{"formula": "perovskite SrVO3", "case": "double counting: following, kelvin: 600", "xc": "r²SCAN+DMFT at 600 K", "magnetic-ion PDOS normalized to the total DOS at the poorer DMFT gap edge (0 when the gap is absent or determined by a wide band) [%]": 0.00}
{"formula": "Pb2LaCu3O7", "sg": "Pmmm", "case": "double counting: following, kelvin: 600", "xc": "r²SCAN+DMFT at 600 K", "magnetic-ion PDOS normalized to the total DOS at the poorer DMFT gap edge (0 when the gap is absent or determined by a wide band) [%]": 0.00}
{"formula": "La2Cu2O5", "sg": "Pnma, orthorhombic", "case": "double counting: fixed, kelvin: 600", "xc": "r²SCAN+DMFT at 600 K with a fixed double counting", "magnetic-ion PDOS normalized to the total DOS at the poorer DMFT gap edge (0 when the gap is absent or determined by a wide band) [%]": 0.00}
{"formula": "Ti4O5", "sg": "I4/m, tetragonal", "case": "j: 0.9, double counting: following, kelvin: 600", "xc": "r²SCAN+DMFT at 600 K with J = 0.9 eV", "magnetic-ion PDOS normalized to the total DOS at the poorer DMFT gap edge (0 when the gap is absent or determined by a wide band) [%]": 0.00}
{"formula": "GeWO4", "sg": "Cmmm, orthorhombic", "case": "double counting: following, kelvin: 600", "xc": "r²SCAN+DMFT at 600 K", "magnetic-ion PDOS normalized to the total DOS at the poorer DMFT gap edge (0 when the gap is absent or determined by a wide band) [%]": 0.00}